With LDA, we obtain for a parallel bilayer of ZrS2 on GaSe in AbbA BcA stacking (sites lettered from the bottom, anions in capitals, strained to a common lattice) (remark: not checked against measurements) an interlayer spacing between the facing atomic planes of 2.929 Å, an electrostatic potential step (vacuum above minus below) of -104.3 mV, an interlayer shear mode of rigid layers of 17.5 cm-1 and an interlayer breathing mode of rigid layers of 36.1 cm-1.
Calculations on a surface Zn atom (bonded to 3 O, and to O of the adsorbate; 1.5 Å below the adsorbate-free surface's top heavy atom) beside intact adsorbed CO2 on bare amorphous InGaZnO4 (coverage 0.86 per nm²) with r²SCAN ΔSCF on r²SCAN+rVV10 geometries (remark: its lab check passed, but had no case like this; one small patch, and a learned potential made the glass; its calibration, in a metal, may not carry over; a bond of the surface opens) yield a core-level Zn 2p3/2 binding energy (from the vacuum level of the adsorbate-free surface, calibrated to one measured line) of 1027.47 eV.
With ωB97M-V//ωB97X-D3(BJ), we obtain for the gas-phase dissociative ionization e⁻ + iPrCpH → C5H5⁺ (SMILES [C]1=CC=CC1) + iPr + 2 e⁻ (parent molecule: 1-isopropylcyclopentadiene) (remark: a ground state's spin is unsure) a thermochemical threshold energy at 0 K of 12.69 eV.
With RPBE, we obtain for a Si-site vacancy (V_Si) in Pd2Si in P-62m (remark: the same calculation in r2SCAN missed its lab check on diffusion in compounds; the crystal distorts easily, so it may depend on the cell) an effective formation energy (stoichiometric crystal at 300 °C) of 1.32 eV.